Crystal  Symmetry  Functional  Result  experiment
WC-type tantalum nitride  -  r2SCAN  formation energy -1.34 eV/atom  TaN (phase not stated): formation enthalpy = -58.2 kcal/mol (298 K)
Tl2CeUO6  Fm-3m  r2SCAN  nearest-neighbour bond length d(U–O) 2.09 angstrom; nearest-neighbour bond length d(Ce–O) 2.26 angstrom; nearest-neighbour bond length d(Tl–O) 3.08 angstrom  -
PdS2O6F2 (palladium(II) fluorosulfate)  P-3  r2SCAN+rVV10  Weiss temperature θW 6.6 K  -
C16H20MnN2O18  P-1  r2SCAN+U+rVV10  EFG Vzz (N) -2.44 ×10²¹ V/m²; N-site field-gradient asymmetry parameter 0.17; magnitude of CQ(N) 1.20 MHz; highest NQR transition frequency for N 0.956 MHz; EFG Vzz (Mn) 1.20 ×10²¹ V/m²; Mn-site field-gradient asymmetry parameter 0.71  -
Mn2AlO6  P-31m  r2SCAN+U  EFG Vzz (Mn) 0.83 ×10²¹ V/m²; Mn-site field-gradient asymmetry parameter 0.00; magnitude of CQ(Mn) 6.62 MHz; highest NQR transition frequency for Mn 1.99 MHz; EFG Vzz (Al) 0.06 ×10²¹ V/m²; Al-site field-gradient asymmetry parameter 0.00  -
Ti2MnCo5B2  P4/mbm  r2SCAN  elastic constant C11 364 GPa; elastic constant C12 83.2 GPa; elastic constant C13 163 GPa; elastic constant C33 362 GPa; elastic constant C44 173 GPa; elastic constant C66 135 GPa  -
Y6Te5S  C2/m  r2SCAN+rVV10  4d orbital population per Y atom (occupied states) 2.3; 5s orbital population per Te atom (occupied states) 1.6; mean energy of the filled tellurium 5s states measured from the Fermi level -12.60 eV; 5p orbital population per Te atom (occupied states) 4.6; mean energy of the filled tellurium 5p states measured from the Fermi level -4.24 eV; 3p orbital population per S atom (occupied states) 4.4  -
Rb2CoPu3O12  R-3m  HSE06  computed band gap Eg 2.31 eV  -
Rb3TiBr7  Cm  r2SCAN+rVV10  EFG Vzz (Ti) 2.12 ×10²¹ V/m²; Ti-site field-gradient asymmetry parameter 0.10; magnitude of CQ(Ti) 12.6 MHz; highest NQR transition frequency for Ti 2.71 MHz  -
La4O4Te3  Amm2  r2SCAN  energy above the convex hull 53 meV atom⁻¹; atomisation energy per atom 6.03 eV/atom; D_calc 6.43 g/cm³; E_form (SOC) -2.946 eV/atom  -
Sc3Zr2NbN6  C2/m  r2SCAN  elastic constant C44 177 GPa; elastic constant C55 177 GPa; elastic constant C66 170 GPa; elastic constant C15 -21.7 GPa; elastic constant C25 21.9 GPa; elastic constant C35 2.0 GPa  -
Ag3VO4  Pmn21  r2SCAN  EFG Vzz (V) 0.80 ×10²¹ V/m²; V-site field-gradient asymmetry parameter 0.31; magnitude of CQ(V) 1.01 MHz; highest NQR transition frequency for V 0.215 MHz  -
Li4PmTm3Te8  R-3m  r2SCAN+rVV10  CBM effective mass 0.43 m₀  -
Mo3PdN  Pm-3m  r2SCAN  bare plasma frequency ωpl 5.68 eV; r.m.s. Fermi speed 4.89 ×10⁵ m/s; ρλ 7.76 ×10⁻¹⁶ Ω m²  -
Mg3Rh4As  I4/mmm  r2SCAN  4d orbital population per Rh atom (occupied states) 8.7; mean energy of the filled rhodium 4d states measured from the Fermi level -2.50 eV; 4s orbital population per As atom (occupied states) 1.6; mean energy of the filled arsenic 4s states measured from the Fermi level -12.60 eV; 4p orbital population per As atom (occupied states) 3.6; mean energy of the filled arsenic 4p states measured from the Fermi level -5.31 eV  -
Zr3(AsO4)4(O2)2  P-1  r2SCAN  2p orbital population per O atom (occupied states) 4.7; O 2p-band center vs. VBM (occupied states) -2.48 eV  -